DFT results

Compound; Symmetry; Theory; Result
NaRuCl6; No. 166; r²SCAN+rVV10; "field gradient Vzz (Na) -0.53 ×10²¹ V/m²; field gradient's asymmetry (Na) 0.00; quadrupole coupling size (Na) 1.34 MHz; highest NQR line (Na) 0.672 MHz; field gradient Vzz (Ru) 0.89 ×10²¹ V/m²; field gradient's asymmetry (Ru) 0.00"
Ra2CaOsO6; Fm-3m; r2SCAN; "nearest neighbours (Os–O) 1.93 Å; nearest neighbours (Ca–O) 2.30 Å; nearest neighbours (Ra–O) 3.00 Å"
Pb2OF2; No. 137; r2SCAN; "electron density of states mass 0.55 m_e; effective density of conduction states at 300 K 1e+19 per cm³; distance to the next conduction band 0.66 eV; hole mass 5.1 m_e; hole density of states mass 9.6 m_e; effective density of valence states at 300 K 7.4e+20 per cm³"
Ru2Ir3Zn; No. 123; r2SCAN; bulk modulus 293 GPa
V5Se2S2; C2/m; HSE06; calculated band gap 1.3 eV
RaAlSi5O2N7; No. 1; r2SCAN; "hole mass (at 12° from [01−1]) 1.3 m_e; hole mass (at 4° from [1−1−1]) 1.6 m_e; hole mass (at 12° from a) 4.3 m_e"
NiBi; No. 63; r2SCAN; "wavelength (dip in reflectance) 440 nm; reflectance (dip in reflectance) 53 %"
Sm2Fe2O3Se2; I4/mmm; r2SCAN; "bulk over shear modulus 1.97; longitudinal sound speed 4.71 km/s; transverse sound speed 2.59 km/s; mean sound speed 2.89 km/s; Debye temperature 338 K; minimum lattice thermal conductivity 0.85 W/(m K)"